Relaxed structures from a DFT study of Mg on Al's site next to Si on Al's site in Al2O3 (C2/m); on the Al site with 4 O at a mean 1.77 Å and the Al site with 6 O at a mean 1.93 Å

They can include metastable forms, forms that only their symmetry keeps from distorting, and reference structures, such as a clean host or a free molecule. Many lattices were held, and may come from another functional. Learned potentials proposed many of the starting structures, and made any amorphous part.

A supercell with the defect (74 Al, 1 Mg, 114 O and 1 Si atoms, charge +1, net moment 1 μB), relaxed in HSE06:
190
Lattice="1.3533 11.64 -5.4554 -10.4556 5.82 -5.4297 3.1978 7.275 10.8979" pbc="T T T"
Al -8.406 17.46 -9.269
O -8.045 11.645 -7.576
O -8.033 14.553 -7.572
O -8.028 17.461 -7.564
Al -5.219 13.09 -7.054
Al -5.219 16.003 -7.052
O -4.302 11.625 -6.762
O -4.29 14.545 -6.777
Al -2.444 14.544 -6.454
Al -8.362 10.218 -6.446
Al -8.34 13.105 -6.44
Al -8.342 15.998 -6.431
O -6.544 10.157 -5.797
O -0.594 11.632 -5.809
O -6.515 13.089 -5.807
O -6.517 16 -5.803
O -6.519 18.927 -5.82
O -2.588 10.182 -5.079
O -8.49 11.639 -5.079
O -2.622 13.067 -5.087
O -8.511 14.535 -5.063
O -2.669 16.022 -5.123
O -8.55 8.712 -4.943
Al -0.745 10.184 -4.469
Al -0.808 13.095 -4.467
Al -6.661 20.37 -4.45
Al -6.657 5.814 -4.437
Al -6.646 8.728 -4.42
Al -6.657 11.64 -4.442
Al -6.676 14.544 -4.438
Al -6.673 17.453 -4.437
O -4.817 8.731 -4.118
O 1.105 10.201 -4.142
O -4.829 11.633 -4.118
O -4.843 14.54 -4.11
O -4.844 17.465 -4.115
Al -3.91 15.999 -3.854
Al -3.881 7.272 -3.83
Al -3.879 10.187 -3.837
Al -3.895 13.093 -3.829
O -6.98 4.365 -3.307
O -6.966 7.272 -3.303
O -1.054 8.732 -3.333
O -6.978 10.188 -3.3
O -1.018 11.634 -3.331
O -6.99 13.086 -3.303
O -1.105 14.432 -3.274
O -6.987 16.001 -3.305
O -6.988 18.921 -3.318
O -6.98 21.82 -3.317
O -3.465 4.363 -2.13
O -3.505 7.284 -2.119
O -3.481 10.196 -2.131
O -3.495 13.095 -2.122
O -3.461 16.022 -2.142
O -3.453 18.893 -2.136
Al -0.677 5.834 -1.613
Al -6.563 7.275 -1.598
Al -0.649 8.739 -1.633
Al -6.562 10.194 -1.596
Al -0.653 11.645 -1.617
Al -6.565 13.1 -1.598
Al -0.679 14.524 -1.609
Al -6.577 16.006 -1.599
Al -6.58 18.915 -1.609
Al -6.566 21.815 -1.608
O 0.28 15.994 -1.355
Al -0.63 17.472 -1.439
O 0.242 4.366 -1.282
O -5.641 5.822 -1.316
O 0.276 7.283 -1.317
O -5.637 8.736 -1.306
O 0.28 10.19 -1.327
O -5.633 11.646 -1.306
O 0.296 13.093 -1.311
O -5.63 14.558 -1.315
O -5.638 17.462 -1.321
O -5.623 20.359 -1.331
Al -3.795 5.806 -0.981
Al -3.8 8.747 -1.009
Al -3.789 11.648 -0.99
Al 2.113 13.062 -0.979
Al -3.788 14.551 -0.993
Al -3.808 17.454 -0.983
Al -3.782 20.364 -0.992
O -1.972 2.788 -0.417
O -1.961 5.919 -0.381
O -1.95 8.757 -0.389
O -7.87 10.177 -0.365
O -1.949 11.65 -0.37
O -1.958 14.557 -0.351
O -7.856 13.097 -0.344
O -1.976 17.453 -0.323
O 1.953 14.557 0.32
O -3.944 7.277 0.402
O -3.94 10.189 0.368
O 1.958 11.638 0.365
O -3.942 13.095 0.374
O -3.955 16.003 0.378
O -3.95 18.913 0.366
O -3.94 21.82 0.365
Mg -2.095 4.3 0.945
Al -2.103 7.359 0.893
Al -2.106 10.215 0.992
Al -8.012 11.643 1.022
Al -2.112 13.103 1.003
Al -2.128 15.998 1.024
Al -2.129 18.915 1.023
O -0.285 7.218 1.349
O -6.179 8.733 1.333
O -0.264 10.18 1.315
O -6.174 11.632 1.333
O -0.266 13.098 1.322
O -6.169 14.545 1.345
O -0.269 16.01 1.31
O -6.171 17.457 1.34
O -0.281 18.899 1.315
O -6.169 20.378 1.325
O -0.182 1.541 1.359
O -0.115 4.281 1.401
Si 0.699 2.898 1.641
Al 0.737 5.806 1.633
Al -5.259 7.275 1.62
Al 0.653 8.718 1.617
Al -5.231 10.182 1.617
Al 0.664 11.638 1.614
Al -5.235 13.087 1.615
Al 0.669 14.552 1.603
Al -5.242 16.002 1.64
Al 0.669 17.46 1.634
Al -5.245 18.92 1.611
Al -5.23 21.83 1.615
O -2.389 8.748 2.111
O -2.414 11.65 2.135
O -2.432 14.552 2.149
O -2.428 20.369 2.135
O -2.38 5.954 2.235
O -2.447 17.453 2.153
O 1.089 2.893 3.238
O 1.078 5.827 3.343
O 1.062 8.727 3.319
O -4.821 10.171 3.322
O 1.065 11.641 3.319
O -4.825 13.077 3.322
O 1.067 14.553 3.311
O 1.069 17.457 3.331
O 1.031 20.348 3.308
O -4.881 16.005 3.373
Al -2.022 8.74 3.827
Al -2.017 11.644 3.844
Al -2.024 14.551 3.856
Al -2.038 17.449 3.858
O -1.083 10.188 4.128
O -6.981 11.629 4.133
O -1.086 13.099 4.137
O -1.087 16.004 4.137
O -1.066 7.292 4.151
O -6.977 14.531 4.162
Al 0.768 4.385 4.476
Al 0.78 7.294 4.473
Al 0.758 10.19 4.458
Al -5.139 11.621 4.458
Al 0.758 13.097 4.453
Al -5.147 14.505 4.452
Al 0.76 16.002 4.459
Al 0.744 18.912 4.458
O -3.308 8.719 5.084
O 2.592 10.182 5.079
O -3.311 11.641 5.09
O 2.595 13.096 5.074
O -3.334 14.569 5.097
O 2.601 16.001 5.071
O 0.599 5.818 5.824
O 0.606 8.728 5.823
O 0.608 11.639 5.818
O -5.294 13.095 5.824
O 0.607 14.551 5.817
Al 2.444 8.732 6.449
Al 2.44 11.64 6.443
Al 2.444 14.55 6.433
Al -3.463 10.185 6.455
O -1.626 10.185 6.772
O -1.622 13.094 6.775
Al -0.702 8.723 7.058
Al -0.685 11.637 7.065
O 2.131 7.273 7.582
O 2.147 10.183 7.577
O 2.143 13.098 7.574
Al 2.531 7.263 9.289
Al 2.531 10.163 9.285
